Computed values

Within r2SCAN meta-GGA, Lu substituting for Nb in NbIr (P4/mmm) (6.25% Lu) is found to have a lattice constant a of 2.882 Å, a unit-cell edge length c of 3.854 Å, a mean dopant-site bond length (CN = 12) of 2.902 Å and a volumetric strain based on volume per atom of 1.050 %.